{"compound": "hydroxylated (101) face of α-cristobalite SiO2 with 4.9 OH nm⁻² present as single silanols", "system": "band of the antisymmetric Si-O stretch of O bonded to two Si (one mode per cell) at the reacting site after the step O-H* + SiH2I2 → O-SiH2I* + HI, cell covering 1.6 square nanometres", "method": "rev-vdW-DF2", "remark": "not checked against measurements; the product may have lower forms", "out-of-plane IR intensity per cell [km/mol]": 290}
{"compound": "Si(001)-2×1 with all other surface sites capped by H", "system": "band of the antisymmetric C-H stretch of CH3 bonded to Ge (2 modes per cell) at the reacting site after the step SiH3CH3(g) → SiH3* + CH3* (at neighbouring atoms of two dimers in one row (bare Ge and bare Ge)), cell covering 2.4 square nanometres", "method": "r2SCAN+rVV10", "remark": "not checked against measurements; this method's intensities are noisy on Si and Ge, and weak ones by twofold or more; the product may have lower forms", "out-of-plane IR intensity per cell [km/mol]": 0.1}